{"compound": "hexagonal ruthenium metal", "space_group": "P63/mmc", "system": "cleavage along a (0001) plane doped with Cu at Ru sites, 7.9 Cu per nm² or 1 per 2 primitive cells of the plane, neutral cell, cut between atomic planes 2.13 Å apart", "method": "r²SCAN", "remark": "r2SCAN probably overstates the clean faces' magnetism", "traction (at a rigid opening of 0.25 Å) [GPa]": 26.5, "traction (at a rigid opening of 0.45 Å) [GPa]": 32.3, "traction (at a rigid opening of 0.55 Å) [GPa]": 32.9, "traction (at a rigid opening of 0.65 Å) [GPa]": 32.4, "traction (at a rigid opening of 0.9 Å) [GPa]": 28.5, "traction (at a rigid opening of 1.4 Å) [GPa]": 17.3}
{"compound": "water attack on cluster-modeled Ta2O5 (TaO(OH)2-OTaO(OH)2) with Ta-O bond rupture in aqueous solution", "system": "6 further explicit waters, in pure water, hydrolysis", "method": "r2SCAN-D4/SMD//B3LYP-D4", "remark": "this method missed its lab check; includes the metal's uptake of water; the metal may hold too few waters; forms with a further bridge, which can be much lower, were left out", "Gibbs energy of the reactant complex relative to the separated reactants (25 °C) [kJ/mol]": -114.4, "Gibbs energy of the transition state relative to the separated reactants (Ta-O breaks, 25 °C) [kJ/mol]": -48.1, "Gibbs energy of the product complex relative to the separated reactants (25 °C) [kJ/mol]": -78.1}